Computed values

- Ca and Si co-doped wurtzite GaN (16.7% and 16.7% of cation sites, respectively), (0001) epitaxial film, +2% biaxial strain, alloy modeled by one Ga32Ca8Si8N48 SQS, polarization reversal of 48 formula units along the lowest path found without constraints: r2SCAN+rVV10 (remark: not checked against measurements) energy barrier to polarisation reversal, ΔEb 78.8 meV per formula unit
- short-circuited metal-insulator-metal stack (metal: Pd(001), insulator: wurtzite Al0.67Sc0.33N(0001)), 8 cation layers, cation-ordered alloy with the minority species in zigzag chains, face-centered cubic Pd strained into lattice match with the film, sharp-interface monodomain model, layers indexed from the interface at the tail of P: r2SCAN+rVV10 (remark: not checked against measurements; the electrode is strained by up to 6.7%; an electrode reconstructed) layer-resolved density of states at EF for cation layer 1 0.032 per eV per cation, layer-resolved density of states at EF for cation layer 2 0.0079 per eV per cation, layer-resolved density of states at EF for cation layer 3 0.00076 per eV per cation, layer-resolved density of states at EF for cation layer 4 0.00021 per eV per cation, layer-resolved density of states at EF for cation layer 5 0.00029 per eV per cation, layer-resolved density of states at EF for cation layer 6 0.0011 per eV per cation
- amorphous In-Ga-Zn oxide (In:Ga:Zn = 5:1:6), O atom (bonded to 1 In and 3 Zn; 3.67 Å from the defect) (the higher in coupling of 2 such) at interstitial H (charge +1; as a hydroxyl; nearest metals Zn at 2.2 Å, In at 2.5 Å, Zn at 2.5 Å, In at 2.5 Å and In at 2.6 Å): LAK on r2SCAN geometries (remark: such values missed their lab check; a learned potential made the glass) ¹⁷O NMR quadrupolar coupling parameter C_Q 1.64 MHz
- amorphous phase of InGaZnO4 (270 K/ps quench), O atom (bonded to 3 In and 1 Zn; 3.85 Å from the defect) at an O vacancy with one H 4.6 Å away (charge +1; as H on metal; the missing O was bonded to 1 In and 3 Zn; the metals nearest to the vacant site are Zn at 1.9 Å, Zn at 2.3 Å, In at 2.6 Å, Zn at 2.9 Å and Ga at 3.2 Å): HSE06 on r2SCAN geometries (remark: such values missed their lab check; a learned potential made the glass; includes a lasting rearrangement of the glass) ¹⁷O NMR quadrupolar coupling parameter C_Q 1.62 MHz